Calculated properties

Ti2InS in R3m / r2SCAN / D(E) averaged from about 0.2 eV below to about 0.2 eV above E$_F$: 0.796 states/eV per atom / Fermi velocity averaged over the Fermi surface: 2.610 10⁵ m/s
ordered Sr$_{0.5}$Ca$_{0.5}$Au in No. 38 / PET-OMat-S (machine-learned potential) / formation enthalpy: -0.80 eV per atom
BaSr$_4$Mg in No. 123 / HSE03 / calculated band gap: 0.00 eV
LaRuP in No. 129 / r2SCAN / formation enthalpy: -1.12 eV per atom
V$_8$Pd in No. 139, at p = 3 GPa / HISS / D(E) averaged from about 0.2 eV below to about 0.2 eV above E$_F$: 0.681 states/eV per atom
CaTl$_2$Br$_4$ in No. 12 / SevenNet-l3i5 (machine-learned potential) / B$_0$: 14 GPa
AgZnBiO$_4$ in No. 82 / LDA (remark: doubtful: it relaxed to a cell whose proportions differ from the given one's by over 8%) / D(E) averaged from about 0.2 eV below to about 0.2 eV above E$_F$: 0.251 states/eV per atom
La3Cu in P4/mmm / PBEsol / lowest q = 0 optical phonon frequency ν$_{opt}$ (minus sign if imaginary): 49.16 cm^-1
InGaS$_2$Se in No. 8, +2.25% (001) biaxial strain / r2SCAN / lowest q = 0 optical phonon frequency ν$_{opt}$ (minus sign if imaginary): 37.39 cm^-1
SrLu$_2$Se$_4$ in No. 227 / MACE-MPA-0 (machine-learned potential) / formation enthalpy: -1.85 eV per atom
CdZn3TeSe3 in Pm / PET-MAD-S 1.6 (machine-learned potential) / formation enthalpy: -0.76 eV per atom
CsTiO6Br in P312 / MACE-MPA-0 (machine-learned potential) (remark: without LO-TO splitting) / highest optical phonon frequency at Γ: 621 cm^-1
RaCd2Sb2 in P-3m1, at 6 GPa / HSE06 / calculated band gap: 0.77 eV
RhAl$_7$ in No. 123 / PET-OMat-S (machine-learned potential) / B$_0$: 70 GPa
AuC$_4$N$_3$ in No. 46 / HSE06+D3 / calculated direct gap E$_g$,dir: 4.582 eV
CoCu5 in Cmmm, on the lattice of PdCu5 / EAM (force field) (remark: without LO-TO splitting) / highest optical phonon frequency at Γ: 252 cm^-1
AgH$_4$WNS$_4$ in No. 82 / SCAN+rVV10 / formation enthalpy: -0.46 eV per atom
AuGeAs$_2$ in No. 12 / PBEsol / lowest q = 0 optical phonon frequency ν$_{opt}$ (minus sign if imaginary): 53.68 cm^-1
Co$_4$Al$_3$Ge in No. 123, -1% (001) biaxial strain / PBEsol / D(E) averaged from about 0.2 eV below to about 0.2 eV above E$_F$: 0.494 states/eV per atom / spin polarization near the Fermi level: 24.90 % / highest spin moment of any atom: 0.537 Bohr magnetons / E$_{strain}$: 1.719 meV/atom / average in-plane normal stress (+ tensile, − compressive): -2.708 GPa
SnGe3S2Se2 in R3m, -1% biaxial strain in the (0001) plane / r2SCAN (remark: doubtful: it relaxed to a cell whose proportions differ from the given one's by over 8%) / volume: 23.9 Å³/atom
In$_2$BNP$_2$ in No. 8, uniaxial strain ε = -0.75% along [001] / optPBE-vdW / D(E) averaged from about 0.2 eV below to about 0.2 eV above E$_F$: 0.043 states/eV per atom / E$_{strain}$: 0.331 meV/atom / σ$_{uniaxial}$ (tensile > 0): -0.798 GPa
BaCaCdAs2 in Cmc21 / mBEEF (remark: doubtful: it includes the strain energy of another functional's geometry) / formation enthalpy: -1.12 eV per atom
TiNbRu$_3$Ga in No. 38 / PET-OMat-S (machine-learned potential) (remark: without LO-TO splitting) / highest optical phonon frequency at Γ: 265 cm^-1
ZnCd$_2$Al$_3$Bi$_3$Te$_3$ in No. 8 / PET-MAD-S 1.6+D3(BJ) (machine-learned potential) / B$_0$: 44 GPa
HfZrSnS$_6$ in No. 8, +2% (001) biaxial strain / r2SCAN+D3(BJ) (remark: without LO-TO splitting) / highest optical phonon frequency at Γ: 332 cm^-1
Ca$_2$SeH$_2$ in No. 139 / PBEsol / hole effective mass (harmonic mean over directions): 0.681 mₑ / modulus of rigidity (Hill average): 29.96 GPa / VRH Young's modulus: 75.46 GPa / stiffness matrix element C11: 130.1 GPa / stiffness matrix element C12: 12.86 GPa
Y4Ge2Br3Cl in Cm / HSE06+D3(BJ) (remark: doubtful) / electron effective mass: 0.27 mₑ
CaRuN in No. 131 / r2SCAN+SOC / volume: 15.8 Å³/atom
Cs$_4$Cd$_2$SnSi in No. 38 / PET-OMat-S (machine-learned potential) / lowest q = 0 optical phonon frequency ν$_{opt}$ (minus sign if imaginary): 29.72 cm^-1
CaNiPt$_2$Al$_2$ in No. 65 / HSE06 / B$_0$: 133 GPa
CsAuZnSe$_2$ in No. 67 / HSE12 / calculated direct gap E$_g$,dir: 3.145 eV
ScMgAl in No. 74 / HISS / calculated band gap: 0.00 eV